Ti4O3N (Pm-3m); DFT (r2SCAN) (remark: metallic, and in good metals electrons carry most of the heat); bulk over shear modulus: 2.09; longitudinal sound speed: 8.33 km/s; transverse sound speed: 4.50 km/s; mean sound speed: 5.02 km/s; Debye temperature: 701 K; minimum lattice thermal conductivity: 2.1 W/(m K)
AuIr2Te4 (Fd-3m); r2SCAN+rVV10 (remark: metallic, and in good metals electrons carry most of the heat); bulk over shear modulus: 3.63; longitudinal sound speed: 3.62 km/s; transverse sound speed: 1.63 km/s; mean sound speed: 1.83 km/s; Debye temperature: 187 K; minimum lattice thermal conductivity: 0.45 W/(m K)
Y3Au2Si3 (Cmcm); DFT (r2SCAN) (remark: metallic, and in good metals electrons carry most of the heat); bulk over shear modulus: 1.75; longitudinal sound speed: 4.88 km/s; transverse sound speed: 2.78 km/s; mean sound speed: 3.09 km/s; Debye temperature: 338 K; minimum lattice thermal conductivity: 0.78 W/(m K)
Y3Rh2PtZn3 (P-62m); DFT (r2SCAN) (remark: metallic, and in good metals electrons carry most of the heat); bulk over shear modulus: 3.25; longitudinal sound speed: 4.28 km/s; transverse sound speed: 2.00 km/s; mean sound speed: 2.25 km/s; Debye temperature: 251 K; minimum lattice thermal conductivity: 0.65 W/(m K)